Calculations on electrons in orthorhombic ZnSiO3 (No. 72) with r2SCAN with spin–orbit coupling yield a (S²σ/τ)_max at room temperature of 2.8 ×10¹⁰ W/(m K² s), a (S²σ/τ)_max at T = 600 K of 7.7 ×10¹⁰ W/(m K² s) and a (S²σ/τ)_max at T = 900 K of 14 ×10¹⁰ W/(m K² s).
With r2SCAN+rVV10 and r2SCAN, we obtain for MgCd2Se3 (Imm2) an electron polaron coupling constant α of 0.541, an electron polaron binding energy of 15 meV, an electron polaron mass of 0.16 m₀, a hole Fröhlich coupling constant of 1.19, a binding energy E_pol of a hole polaron of 34 meV and a ⟨ħω_LO⟩ of 28 meV.
Calculations on tetragonal ScRb2Si4O10F (No. 87) with HSE06 yield a clamped-ion dielectric permittivity ε(∞) of 2.43, a real part of the refractive index of 1.56, a birefringence δ of 0.023, a sub-bandgap reflectance of 0.048 and an αe of 20.5 Å³ per formula unit.
Calculations on MgCdGe2As4 (I-4) (at 600 K) with r2SCAN+rVV10 yield a phonon frequency below which 50% of the heat is carried of 33 1/cm and a phonon frequency below which 90% of the heat is carried of 100 1/cm.
Calculations on monoclinic CrNaF4 (No. 14) with r2SCAN+U and HSE06 yield a ν of the strongest IR band of 515 1/cm, an IIR of the strongest band of 412 km/mol, a sum of infrared (IR) band intensities of 1670 km/mol and a largest ωLO among the polar modes of 673 1/cm.
With r2SCAN, we obtain for tetragonal ordered CdSn0.5Ge0.5P2 (No. 82) (remark: signs depend on the cell's orientation) a lattice-mediated part of the Pockels coefficient r63 of 0.42 pm/V, a lattice-mediated part of the Pockels coefficient r41 of 0.40 pm/V, a lattice-mediated part of the Pockels coefficient r51 of -0.02 pm/V and a lattice-mediated part of the Pockels coefficient r13 of -0.08 pm/V.
With r2SCAN with spin–orbit coupling, we obtain for holes in hexagonal GaScO3 (No. 194) a thermoelectric power at 600 K and a carrier density of 1e+18 cm⁻³ of 712 μV K⁻¹, a thermoelectric power at 600 K and a carrier density of 1e+19 cm⁻³ of 515 μV K⁻¹, a thermoelectric power at 600 K and a carrier density of 1e+20 cm⁻³ of 323 μV K⁻¹ and a thermoelectric power at 600 K and a carrier density of 1e+21 cm⁻³ of 171 μV K⁻¹.
Calculations on monoclinic FeCaO2Cl (No. 12) with r2SCAN+U yield an O a-axis RMS displacement at 298 K of 0.082 Å, an rms displacement of O along the b axis at 298 K of 0.080 Å, a root mean square atomic displacement (O, ∥ c, 298 K) of 0.097 Å, a Cl a-axis RMS displacement at 298 K of 0.108 Å, an rms displacement of Cl along the b axis at 298 K of 0.130 Å and a root mean square atomic displacement (Cl, ∥ c, 298 K) of 0.110 Å.
With r2SCAN, we obtain for tetragonal Ni2GdP2 (No. 139) an atomic volume of 14 Å^3/atom.
Calculations on NiVF6 (P-1) with r2SCAN+U yield a net spin moment of 0.0 μB/atom.
With r2SCAN+rVV10, we obtain for 1T-SnSe2 (P-3m1) a S11 + S12 at 0 K of 7.76 1/TPa, a compliance coefficient S13 (0 K) of -3.60 1/TPa and a compliance coefficient S33 (0 K) of 40.1 1/TPa.
With r2SCAN+U, we obtain for triclinic MnYGeO5 (No. 2) an average on-site force constant of Y of 198 N/m, an average on-site force constant of Mn of 320 N/m, an average on-site force constant of Ge of 586 N/m and an average on-site force constant of O of 236 N/m.